Computed values

According to r2SCAN, BaPb3Dy2Ta2O12 [No. 4] has a ρ of 9.20 g/cm^3 and a decomposition energy (negative if stable) of 32 meV atom⁻¹. According to r2SCAN, BeGeSe3 [No. 9] has a cell volume per atom of 22.7 Å3/atom. At the r2SCAN level, ordered NaIn0.5Ga0.5Ge2 [No. 9] (temperature: 300) shows a phonon thermal conductivity along the c axis at 300 K from r2SCAN Boltzmann transport calculations of 1.31 W/m-K. At the the Boltzmann equation for a metal (r²SCAN, scaled by Ziman's formula, with PBEsol's spin-orbit correction) level, Y4Sb3Te5 [P-42m] shows a r2SCAN Ziman electron-phonon resistivity at 77 K, SOC-corrected where applicable of 4.40 uOhm cm.